* one He atom on free-standing graphene with a four-atom hole (one C and its three neighbours), in its physisorption well: rev-vdW-DF2 on r2SCAN+rVV10 geometries net spin moment 0.01 μB